Calculated properties

[a learned potential, on a structure that the potential relaxed and DFT didn't] cubic NiGeTe [P2_13, #198]: volume by a learned potential, on a structure that it relaxed and DFT didn't = 18.27 Å³ per atom, formation energy by a learned potential, on a structure that it relaxed and DFT didn't = -0.208 eV per atom, energy above rivals by a learned potential, on a structure that it relaxed and DFT didn't = 51 meV per atom
[Boltzmann equation in r²SCAN+U] tetragonal CuSiBO4 [I-4, #82], temperature: 300: mean lattice thermal conductivity at 300 K by the Boltzmann equation in r2SCAN+U = 8.33 W/(m K), lattice thermal conductivity in r2SCAN+U at 300 K in the worst direction = 8.20 W/(m K), ratio of the best direction's lattice thermal conductivity to the worst's at 300 K by the Boltzmann equation in r2SCAN+U = 1.02, mean width of the phonons, as a share of their frequency, at 300 K by the Boltzmann equation in r2SCAN+U = 1.98 %, share of the lattice thermal conductivity that is tunnelling between modes at 300 K by the Boltzmann equation in r2SCAN+U = 3.29 %